* Pt$_{2}$Si$_{2}$Y (P4/nmm), relaxed using the r2SCAN functional: HSE product ρλ of resistivity and mean free path (constant mean free path, along a) 10.3 ×10⁻¹⁶ Ω m², product ρλ of resistivity and mean free path (constant mean free path, along c) 19.8 ×10⁻¹⁶ Ω m², product ρλ of resistivity and mean free path (constant mean free path, from the conductivity's mean over directions) 12.3 ×10⁻¹⁶ Ω m²
* HfNiP (Pnma), after r2SCAN structural relaxation, unit cell with b < a < c: LAK product ρλ of resistivity and mean free path (constant mean free path, along a) 14.9 ×10⁻¹⁶ Ω m², product ρλ of resistivity and mean free path (constant mean free path, along b) 28.5 ×10⁻¹⁶ Ω m², product ρλ of resistivity and mean free path (constant mean free path, along c) 23.1 ×10⁻¹⁶ Ω m², product ρλ of resistivity and mean free path (constant mean free path, from the conductivity's mean over directions) 20.6 ×10⁻¹⁶ Ω m²
* LaGa2 (P6/mmm), r2SCAN structure: r²SCAN (remark: the lattice has imaginary phonons at 295 K in one or more functionals) product ρλ of resistivity and mean free path (constant mean free path, along a) 16.8 ×10⁻¹⁶ Ω m², product ρλ of resistivity and mean free path (constant mean free path, along c) 24.0 ×10⁻¹⁶ Ω m², product ρλ of resistivity and mean free path (constant mean free path, from the conductivity's mean over directions) 18.6 ×10⁻¹⁶ Ω m²
* LuCu4Al8 (I4/mmm), r2SCAN structure: r²SCAN product ρλ of resistivity and mean free path (constant mean free path, along a) 17.8 ×10⁻¹⁶ Ω m², product ρλ of resistivity and mean free path (constant mean free path, along c) 15.6 ×10⁻¹⁶ Ω m², product ρλ of resistivity and mean free path (constant mean free path, from the conductivity's mean over directions) 17.0 ×10⁻¹⁶ Ω m²
* ZrNiBi (F-43m), r2SCAN structure: r2SCAN with spin–orbit coupling product ρλ of resistivity and mean free path (constant mean free path) 14.1 ×10⁻¹⁶ Ω m²
* Ge$_{6}$Lu$_{4}$Rh$_{7}$ (Im$\bar{3}$m), relaxed using the r2SCAN functional: r2SCAN with spin–orbit coupling product ρλ of resistivity and mean free path (constant mean free path) 23.3 ×10⁻¹⁶ Ω m²
* HfGa2-type Al$_{2}$Ti, relaxed using the r2SCAN functional: HSE product ρλ of resistivity and mean free path (constant mean free path, along a) 17.8 ×10⁻¹⁶ Ω m², product ρλ of resistivity and mean free path (constant mean free path, along c) 36.1 ×10⁻¹⁶ Ω m², product ρλ of resistivity and mean free path (constant mean free path, from the conductivity's mean over directions) 21.4 ×10⁻¹⁶ Ω m²
* cubic Laves phase NaPt$_{2}$, relaxed using the r2SCAN functional: GGA-PBEsol product ρλ of resistivity and mean free path (constant mean free path) 13.2 ×10⁻¹⁶ Ω m²
* Heusler InNi$_{2}$Zr, relaxed using the r2SCAN functional: GGA-PBEsol product ρλ of resistivity and mean free path (constant mean free path) 10.6 ×10⁻¹⁶ Ω m²
* Ge$_{2}$Ru$_{2}$Y (I4/mmm), relaxed using the r2SCAN functional: r²SCAN product ρλ of resistivity and mean free path (constant mean free path, along a) 19.2 ×10⁻¹⁶ Ω m², product ρλ of resistivity and mean free path (constant mean free path, along c) 10.8 ×10⁻¹⁶ Ω m², product ρλ of resistivity and mean free path (constant mean free path, from the conductivity's mean over directions) 15.2 ×10⁻¹⁶ Ω m²
* LaZnSn (P63/mmc), r2SCAN structure: HSE product ρλ of resistivity and mean free path (constant mean free path, along a) 65.4 ×10⁻¹⁶ Ω m², product ρλ of resistivity and mean free path (constant mean free path, along c) 109 ×10⁻¹⁶ Ω m², product ρλ of resistivity and mean free path (constant mean free path, from the conductivity's mean over directions) 75.4 ×10⁻¹⁶ Ω m²
* AlPd$_{2}$Sr$_{2}$ (Fdd2), r²SCAN meta-GGA geometry, axes labelled b, a, c from longest to shortest: GGA-PBEsol product ρλ of resistivity and mean free path (constant mean free path, along a) 33.4 ×10⁻¹⁶ Ω m², product ρλ of resistivity and mean free path (constant mean free path, along b) 21.2 ×10⁻¹⁶ Ω m², product ρλ of resistivity and mean free path (constant mean free path, along c) 39.7 ×10⁻¹⁶ Ω m², product ρλ of resistivity and mean free path (constant mean free path, from the conductivity's mean over directions) 29.3 ×10⁻¹⁶ Ω m²
* Rh$_{2}$Si$_{3}$Y$_{3}$ (Cmcm), r²SCAN geometry, a < b < c setting: HSE product ρλ of resistivity and mean free path (constant mean free path, along a) 19.4 ×10⁻¹⁶ Ω m², product ρλ of resistivity and mean free path (constant mean free path, along b) 37.9 ×10⁻¹⁶ Ω m², product ρλ of resistivity and mean free path (constant mean free path, along c) 56.8 ×10⁻¹⁶ Ω m², product ρλ of resistivity and mean free path (constant mean free path, from the conductivity's mean over directions) 31.4 ×10⁻¹⁶ Ω m²
* AgLi$_{2}$Sn (F$\bar{4}$3m): HSE (remark: not checked against measurements) product ρλ of resistivity and mean free path (constant mean free path) 12.2 ×10⁻¹⁶ Ω m²
* Cu$_{5}$Sn$_{2}$Te$_{7}$ (C2), relaxed using the r2SCAN functional, b the shortest axis and a the longest: HSE (remark: without dispersion, so weakly bound layers or chains may lie too far apart) product ρλ of resistivity and mean free path (constant mean free path, from the conductivity's mean over directions) 44.6 ×10⁻¹⁶ Ω m²
* Hf$_{4}$NiP (P4/mcc), relaxed using the r2SCAN functional: r2SCAN with spin–orbit coupling product ρλ of resistivity and mean free path (constant mean free path, along a) 24.1 ×10⁻¹⁶ Ω m², product ρλ of resistivity and mean free path (constant mean free path, along c) 13.6 ×10⁻¹⁶ Ω m², product ρλ of resistivity and mean free path (constant mean free path, from the conductivity's mean over directions) 19.1 ×10⁻¹⁶ Ω m²